ωB97M-V/C-PCM//B3LYP-D4 predicts that Si-Si bond cleavage in Si(OH)3-SiH3 (a cluster model of silicon) by F⁻ in aqueous solution (plus 2 explicit H2O, etchant conc. 1 M, proceeding associatively) (remark: this method missed its lab check) has a ΔG of the product complex vs. separated reactants (25 °C) of -91.6 kJ mol⁻¹.